Calculated properties

Within r2SCAN meta-GGA, Hf4S8Sn (R-3m) is found to have a ⟨V_Bader⟩(Hf) of 12.5 Å3, a ⟨V_Bader⟩(Sn) of 22.2 Å3 and a ⟨V_Bader⟩(S) of 29.0 Å3.

Within r2SCAN meta-GGA, Ca2Ag4InSn3 (P-4m2) is found to have a ⟨V_Bader⟩(Ca) of 16.0 Å3, a ⟨V_Bader⟩(Ag) of 24.7 Å3, a ⟨V_Bader⟩(In) of 24.4 Å3 and a ⟨V_Bader⟩(Sn) of 28.6 Å3.

Mn2FeNi (P4mm) was studied in r2SCAN meta-GGA, where its ⟨V_Bader⟩(Mn) equals 12.9 Å3, its ⟨V_Bader⟩(Fe) equals 12.2 Å3 and its ⟨V_Bader⟩(Ni) equals 13.1 Å3.

Ir3La8PdTe4 (R-3m) was studied in r²SCAN+rVV10, where its ⟨V_Bader⟩(La) equals 23.1 Å3, its ⟨V_Bader⟩(Ir) equals 33.5 Å3, its ⟨V_Bader⟩(Pd) equals 32.1 Å3 and its ⟨V_Bader⟩(Te) equals 41.4 Å3.